HSE06 gives Co on W's site beside a vacancy of S in free-standing monolayer 2H-WS2 (remark: such sites, shapes and spins missed their lab check) a shortest Co–S bond length, charge state -1 of 2.21 Å, a q_Bader(Co), charge state -1 of 0.56 e, a total spin magnetisation (q = -2) of 3 Bohr magnetons, a shortest Co–S bond length, charge state -2 of 2.30 Å and a q_Bader(Co), charge state -2 of 0.83 e.